Calculated properties

Task: estimate the r²SCAN on HSE06 geometries result for the Co-Al pair (Co_i–Al_Si) in diamond cubic Si [Fd-3m] (charge 0, spin 1, about C3v symmetry, nucleus: Co with 1 Al at 2.42 Å and 9 Si at 2.47 to 2.77 Å, part of the defect and with the most spin).
Answer: net spin on the atom (in its Voronoi cell) 1.619 electrons

Task: estimate the DD-PBE0 on HSE06 geometries result for Si at the Sn position (SiSn) in rutile SnO2 (charge +1, spin 1/2, about C2v symmetry, nucleus: Sn with 6 O at 2.05 to 2.14 Å, 4.13 Å from the atom with the most spin, mean of 4 alike).
Answer: net spin on the atom (in its Voronoi cell) 0.000 electrons